Zr2SiSb3 in P-4m2 by SevenNet-l3i5 (machine-learned potential) -> shear modulus (VRH average) 34.18 GPa, Hill-averaged Young's modulus 91.09 GPa, C11 124.1 GPa, C12 82.86 GPa, C13 59.41 GPa, C33 165.2 GPa
cubic W2CrFe in Fm-3m, No. 225 by MACE-MPA-0 (machine-learned potential) -> shear modulus (VRH average) 96.77 GPa, Hill-averaged Young's modulus 261.0 GPa, C11 389.2 GPa, C12 236.8 GPa, C44 113.5 GPa, Voigt-Reuss-Hill Poisson ratio ν_VRH 0.349
tetragonal AgInTe2 in I-42m, No. 121 by PET-MAD-S 1.6+D3(BJ) (machine-learned potential) -> shear modulus (VRH average) 5.42 GPa, Hill-averaged Young's modulus 14.93 GPa, C11 37.79 GPa, C12 28.92 GPa, C13 11.82 GPa, C33 20.71 GPa
Ta4Cu3 in P6/mmm by PET-MAD-S 1.6 (machine-learned potential) -> shear modulus (VRH average) 105.4 GPa, Hill-averaged Young's modulus 263.4 GPa, C11 343.3 GPa, C12 125.6 GPa, C13 83.98 GPa, C33 312.5 GPa
hexagonal NbNiAg in P63/mmc, No. 194 by MACE-MPA-0 (machine-learned potential) -> shear modulus (VRH average) 52.31 GPa, Hill-averaged Young's modulus 143.1 GPa, C11 282.3 GPa, C12 159.1 GPa, C13 104.3 GPa, C33 325.0 GPa
tetragonal CaAlSi in I41md, No. 109 by SevenNet-l3i5 (machine-learned potential) -> shear modulus (VRH average) 26.79 GPa, Hill-averaged Young's modulus 69.51 GPa, C11 86.49 GPa, C12 28.63 GPa, C13 43.87 GPa, C33 124.2 GPa
orthorhombic HgZn3SeTeS2 in Pmm2, No. 25 by PET-OMat-S (machine-learned potential) -> shear modulus (VRH average) 21.73 GPa, Hill-averaged Young's modulus 57.23 GPa, frequency of the highest optical mode at Γ in the computed cell 287.1 cm-1, mixing energy relative to HgZn3SeTe3 and HgZn3SeS3 in the Pmm2 structure 18.49 meV per atom, Voigt-Reuss-Hill Poisson ratio ν_VRH 0.317, polycrystalline longitudinal elastic wave velocity v_l 3.804 km s⁻¹
rhombohedral Cd3Zn4Se7 in R3m, No. 160 by PET-OMat-S (machine-learned potential) -> shear modulus (VRH average) 20.54 GPa, Hill-averaged Young's modulus 54.07 GPa, C11 78.49 GPa, C12 33.46 GPa, C13 31.11 GPa, C33 94.08 GPa